## rutile (titanium(IV) oxide), Os at the Ti position, charge -1, spin 1/2, about C2h symmetry, nucleus: O with 3 Ti at 1.92 to 2.03 Å, 4.09 Å from the atom with the most spin, mean of 4 alike
DD-PBE0 on HSE06 geometries results
isotropic part of the ¹⁷O hyperfine tensor: -0.30 MHz
anisotropic ¹⁷O hyperfine coupling constant b (A∥ = a + 2b): -0.27 MHz
spin-up minus spin-down electron count in the atom's Voronoi cell: 0.001 electrons

## [Ge(C2O4)2(OH)(H2O)]− in water, octahedral, singlet, ligand bound by 4 carboxyl O; ligand, in any protonation state: oxalate
B3LYP-D4/C-PCM with no outer waters results
internuclear distance between the most positively charged H and the O bonded to it: 0.974 Å
ZPVE: 245.0 kJ mol⁻¹
coordination number of Ge: 6

## gas-phase formation of Zr(CH3)2F2 and Al(CH3)2F from Zr(CH3)F3 and Al(CH3)3 via ligand exchange
PW6B95-D3(BJ)//ωB97X-D3(BJ) results
remark: not checked against measurements
molar reaction enthalpy ΔrH at T = 298 K: 25.1 kJ mol⁻¹

## non-crystalline In–Ga–Zn oxide with [In]:[Ga]:[Zn] = 2:1:1, O atom (neighbours Ga at 1.86 Å (which has 4 O), In at 2.25 Å (4 O), Zn at 2.25 Å (4 O), In at 2.29 Å (6 O); 2.45 Å from the defect) at an O vacancy (charge 0; the missing O was bonded to 1 In, 1 Ga and 1 Zn; nearest metals Ga at 1.5 Å, In at 1.7 Å, Zn at 2.0 Å, Ga at 3.1 Å and Zn at 3.5 Å), broadening of 1 eV, energy axis shifted so the ZnO peak matches experiment
LAK with a full core hole on r2SCAN geometries results
remark: not checked against measurements; a learned potential made the glass
absolute height of the 1st of 2 peaks in the oxygen K-edge absorption spectrum: 1.20 Mb
O K-edge XAS peak cross-section (peak 2 of 2): 0.39 Mb

## single W adatom on the Cu(111) surface alloy with 25 at.% Ni in the outermost layer
transition-state theory on r2SCAN+rVV10 results
remark: not checked against measurements; the added element's arrangement is assumed
adatom hop rate per path along the easy diffusion direction at 25 °C: 2.6 s⁻¹
adatom hop rate per path along the easy diffusion direction at 100 °C: 620 s⁻¹
adatom hop rate per path along the easy diffusion direction at 250 °C: 320000 s⁻¹
adatom hop rate per path along the easy diffusion direction at 400 °C: 1e+07 s⁻¹

## hydrogen-doped anatase TiO2 (I41/amd), 1.56% O-site substitution, 9.1×10²⁰ cm⁻³, periodic neutral impurities, r2SCAN lattice of the undoped host, spin-orbit coupling neglected
LAK on r2SCAN geometries results
remark: not checked against measurements
rms electron–defect scattering matrix element of the dopant multiplied by supercell volume Ω, for q = 0.66 Å⁻¹ at 0.12 eV from the conduction band edge: 9 eV Å³

## gaseous Zr(O)H2, name: dihydridooxozirconium
ωB97M-V//ωB97X-D3(BJ) results
EA_ad: 1.31 eV

## rutile SnO2 in P42/mnm, Al on Sn's site next to Ga on Sn's site, in its lowest form at each charge
r²SCAN results
remark: the pair may not be bound; not checked against measurements
Ω_rel for q = -2 with EF at the valence-band maximum: -11.1 Å3
relaxation volume of the defect with charge -2, electron chemical potential at the CBM: -28.2 Å3
gradient of formation energy against tensile biaxial strain, (001) plane, charge -2, p-type limit (EF at VBM): 106 meV/%
strain sensitivity of the charged-state formation energy at the VBM, q = -2, uniaxial tensile stress along [100], signed per unit tensile strain: 21 meV/%

## reaction Rh(acac)(cod)* → Rh(acac)* + cod* on Rh(111) precovered with 4.5 C2H5 per nm², 1.57 nm² cell, acac: acetylacetonate, cod: 1,5-cyclooctadiene
harmonic transition-state theory on RPBE//rev-vdW-DF2 results
remark: may be too fast, as any rise to the separated fragments isn't counted
log10 γ (reaction probability per gas-phase collision with the surface, no blocking by the layer, 300 °C): -46.7

## adsorbed Cl atom on δ-phase Ni2Si(100) (setting b < a < c) with Ni termination and a precoverage of 13.4 Si per nm², slab area 1.05 × 10⁻¹⁴ cm² per cell
rev-vdW-DF2 results
remark: the surface itself rearranges
nearest surface Si distance from adsorbate Cl: 2.09 Å

## near-interface Ga dangling bond (three N neighbours) with an extra F, Si3N4 on polar-face GaN, at a depth of 0.6 Å in GaN, measured from interface 1 between its Ga face (0001) and Si3N4
HSE06 results
remark: one site in one model; the site was built around H, so may be tight; a lower structure may be missing; not checked against measurements
E_bind(F) referenced to F interstitial 4.9 Å deep in GaN, EF at valence-band maximum of GaN, positive for binding: 2.17 eV
binding energy (positive if bound) relative to interstitial F 4.9 Å into the GaN, Fermi level at mid-gap of GaN: 4.38 eV
F trapping energy relative to the F interstitial 4.9 Å into GaN (positive = bound), EF = EC of GaN: 3.63 eV

## zinc-blende ZnS in F-43m, No. 216, S antisite on the Zn site, net spin moment: 0 μB for charge 0, 1 μB for charge -1
HISS results
remark: a lower electronic state was found; such values missed their lab check
Eem^vert (e⁻ capture, initial q = 0): 0.21 eV
E_abs for electron photoemission to the conduction band from q = -1 (vertical): 2.87 eV
vertical transition energy for radiative hole capture, initial charge state -1: 1.06 eV
E_opt (vertical), hole photoionization to the valence band from charge 0: 3.71 eV

## monoclinic HfO2 in P21/c, Sr on Hf's site next to W on Hf's site, charge 0, atom: O with 1 W at 1.83 Å, 1 Hf at 2.21 Å and 1 Sr at 2.49 Å, 1.8 Å from the defect
HSE06 ΔSCF on r2SCAN geometries results
remark: such values missed their lab check
O 1s XPS chemical shift vs. the equivalent site in the defect-free crystal: 0.68 eV
O 1s core-level binding energy shift relative to the average over O sites in the perfect crystal: 0.42 eV

## monoclinic BiSbTe3 in P2/m, No. 10, P at the Bi position, ordered alloy
r2SCAN+rVV10 results
net atomic charge of P from Bader analysis, defect charge state 0: -0.02 e

## CH3O* → CH3* + O*, Al/Cu-terminated η2-CuAl(001), axes b < c < a
rev-vdW-DF2 results
remark: not checked against measurements
ΔrE for separately adsorbed species: -0.89 eV

## 2H-MoTe2 (space group P63/mmc) with N replacing 2.08% of the Te atoms (5.4×10²⁰ cm⁻³), bulk vdW solid, neutral dopant array, undoped-host lattice parameters from r2SCAN+rVV10, site point group 3m
r2SCAN+rVV10 results
remark: not checked against measurements
mean NN distance dNN of N: 1.991 Å
N off-center displacement: 0.99 Å
magnetic moment per dopant atom: 0.63 Bohr magnetons
average distance from the original host atom to its nearest neighbors before substitution: 2.722 Å